| formula | symmetry | case | observed | functional | remark | result |
|---|---|---|---|---|---|---|
| Ga2AlInP3As | Cm | - | - | HSE | - | average nearest-neighbor distance around Al (CN = 4) 2.401 Å; average nearest-neighbor distance around In (CN = 4) 2.532 Å |
| Cu<sub>8</sub>Si(100) surface | I4/mmm | 15.0 Å thick film | - | r²SCAN+D3(BJ)-ATM | - | theoretical bandgap 0.00 eV |
| CaO | P63/mmc | (10-11) surface, 8.3 Å film | CaO (Fm-3m): mean surface energy = 1.31 J/m² (298 K, surface enthalpy) | SCAN | doubtful: it includes the strain energy of another functional's geometry | E<sub>surf</sub> 1.39 J m-2 |
| LiBaP(11-20) surface | P-6m2 | 13.1 Å thick film | - | r²SCAN | - | E<sub>surf</sub> 0.75 J m-2 |
| Mg<sub>4</sub>IrRhSn<sub>2</sub> | P-6m2 | Ni at the Rh position (Ni<sub>Rh</sub>), sublattice concentration 1/4 | - | BLYP | - | DOS within ~0.4 eV of E<sub>F</sub> 0.332 states/eV per atom |
| GaAlN<sub>2</sub> | Pca2<sub>1</sub> | - | - | LDA | - | theoretical lowest direct bandgap 3.047 eV |
| Hf<sub>3</sub>Ti<sub>2</sub>NbCoSb<sub>2</sub> | Amm2 | - | - | MACE-MPA-0 (machine-learned potential) | - | v<sub>t</sub> (polycrystal) 2.386 km/s; Θ<sub>D</sub> (elastic) 297.4 K |
| Rh5Co | P-3m1 | (10-10) surface, 4.6 Å film | - | HSE | doubtful: it includes the strain energy of another functional's geometry | E<sub>surf</sub> 2.08 J m-2 |